formula	space group	case	experiment	functional	work function Φ [eV]
Ca3La8N9H2	P-1	(1-13) surface	-	r2SCAN+rVV10	2.09
SrLi2Ge(010) surface	Pmmn, no. 59	-	-	DFT (PBE)	2.67
LaGeTe	I4/mmm	(110) surface	-	r2SCAN+rVV10	3.73
ordered Cs0.5Na0.5Pd2As2(001) surface	P4/mmm, no. 123	-	-	r2SCAN meta-GGA	1.15
MoPt2-type Pt2V(013) surface	-	-	-	DFT (PBE)	5.06
Y2Ru2Al	Cmmm	(010) surface	-	r2SCAN meta-GGA	4.13
Pd2LuSr(110) surface	Fm-3m, no. 225	-	-	r2SCAN meta-GGA	2.64
Pt3P2(130) surface	Pccn, no. 56	-	-	r2SCAN meta-GGA	4.97
Li2Ca3Rh7	R-3m	(01-18) surface	-	r2SCAN meta-GGA	3.38
AuPt2Mg(103) surface	P4/nmm, no. 129	-	-	r2SCAN meta-GGA	4.81
GaPdPt2(111) surface	P4/mmm, no. 123	-	-	r2SCAN meta-GGA	4.96
LaIrP	I41md	(110) surface	-	DFT (PBE)	3.42
LiNiGa2	Fm-3m	(110) surface, no spin	-	r2SCAN+rVV10	3.60
Bi2LaBa3(101) surface	Immm, no. 71	-	-	DFT (PBE)	2.23
BaSr2Pt3	Cmcm	(010) surface	-	r2SCAN+rVV10	1.92
HT-TiPtGe	Pnma	(100) surface	-	r2SCAN meta-GGA	3.65
NiLa4N(041) surface	Cmcm, no. 63	spin-unpolarized	-	r2SCAN meta-GGA	2.81
Ba3Ga2Al6	I4/mmm	(001) surface	-	DFT (PBE)	2.08
YScCu2	Fm-3m	(110) surface	-	DFT (PBE)	3.30
anti-NiAs-type NbN(10-12) surface	-	-	NbN (phase not stated): work function 3.92 eV	DFT (PBE)	3.44
CuBa2S(01-12) surface	P-3m1, no. 164	-	-	DFT (PBE)	2.30
Sn2Cu2Ni2K(0001) surface	R-3m, no. 166	-	-	r2SCAN meta-GGA	1.79
IrCa3(310) surface	Pm-3m, no. 221	-	-	DFT (PBE)	2.86
CuRaN(110) surface	Cmcm, no. 63	-	-	r2SCAN+rVV10	1.69
BaAlSi	P63/mmc	(10-12) surface	-	r2SCAN+rVV10	3.20
ThIr3	Pm-3m	(221) surface	-	DFT (PBE)	3.92
Sn2TlAs2(01-15) surface	R-3m, no. 166	-	-	r2SCAN+rVV10	4.45
ThAs(110) surface	Pm-3m, no. 221	-	-	DFT (PBE)	3.19
Pt2BaK(101) surface	Pmmn, no. 59	-	-	DFT (PBE)	1.71
CrB-type VB(111) surface	-	-	-	r2SCAN meta-GGA	4.65
Ta9P(001) surface	P4/nmm, no. 129	-	-	r2SCAN+rVV10	4.96
PbRhY(10-10) surface	P-62m, no. 189	-	-	DFT (PBE)	3.57